Ta5Ru6Pt (C2/m, #12), neutral Ta vacancy defect (site 2 of 3), 24-atom cell | DFT (PBEsol) (remark: doubtful: it relaxed to a cell whose proportions differ from the given one's by over 8%) | density of states N(E) averaged over approximately EF ± 0.4 eV 0.634 states/eV per atom
Ta4V4Ga3Ge (P2/m, #10) | DFT (r2SCAN) | volume per atom 15 Å3/atom
Au2AgCuIn(11-20) (R3m, #160), 4.5 Å film | PET-MAD-S 1.6 (machine-learned potential) | specific surface energy 0.9 J/m^2
ZrTiCoNiGe2 (Pm, #6) | DFT (PBEsol) | formation energy from the elements -0.7 eV per atom
AgGaP2S6 (C2, #5) | HSE06+D3 | cell parameter a 6.039 Å | cell length b 10.46 Å | unit-cell parameter c 6.886 Å | D_calc 3.439 g/cm^3 | mean NN distance 2.141 Å | β (conventional cell) 106.5 deg
ScTi2InC (P2/m, #10), substitutional Zr impurity at the Sc site, 1 in 6 | hybrid DFT (HSE06) | density of states N(E) averaged over approximately EF ± 0.4 eV 0.485 states/eV per atom
α-magnesium sesquicarbide(001), 3.7 Å film | MS-PBEl | VBM depth below vacuum 3.7 eV
Rh2NiZn3 (P-3m1), (10-10) surface, 10.8 Å film | MACE-MPA-0 (machine-learned potential) | specific surface energy 1.8 J/m^2
TiMo2S6 (Cm, #8), two-dimensional crystal, 1 layer | r2SCAN+rVV10 | cleaving energy 0.4 J/m^2
Mn2Fe4Pt3Ni3 (P4mm, #99) | MACE-MPA-0 (machine-learned potential) | B0 181 GPa
Sr2Au2Bi (P4/mbm), Cu substituting for Au, 1 in 12 | DFT (r2SCAN) | density of states N(E) averaged over approximately EF ± 0.4 eV 0.494 states/eV per atom
Ti3Co2Al3 (P-62m, #189), neutral Ti vacancy defect, 24-atom cell | DFT (r2SCAN) | density of states N(E) averaged over approximately EF ± 0.4 eV 0.650 states/eV per atom
CuIn2AsTe2 (I-4m2, #119) | PET-OMat-S (machine-learned potential) | Hill-averaged shear modulus GH 20.45 GPa | Young's modulus (Voigt–Reuss–Hill average) 53.29 GPa | elastic modulus C11 77.46 GPa | elastic modulus C12 23.25 GPa | elastic modulus C13 35.88 GPa | elastic modulus C33 60.83 GPa
TiVFeCo(110) (F-43m, #216), 6.1 Å film | PBEsol+DMFT | max. long-lived d moment (PM state) 0.619 μB | largest instantaneous d-shell magnetic moment 2.125 μB | quasiparticle mass enhancement factor m*/mb 1.636
Y2Ir4CuP3 (P-4m2) | DFT (PBEsol) | density of states N(E) averaged over approximately EF ± 0.4 eV 0.355 states/eV per atom
KNi2Sb2P2(100) (Immm, #71), 9.4 Å film | DFT (LDA) | vacuum work function 4.1 eV